Calculated properties

Calculations on the recoil ejection of I from the surface of H/Si(100)-(2×1) (1 H per dimer atom, then H → I at 0.8 nm⁻²) (primary knock-on atom I in the topmost position, 1 I–Si bond to the slab, directed along the normal toward vacuum, 1.18 nm² cell, 0 K) with r²SCAN yield an I–Si distance (bond to the surface, before recoil) of 2.48 Å and an initial Bader charge of the I recoil atom of -0.53 e.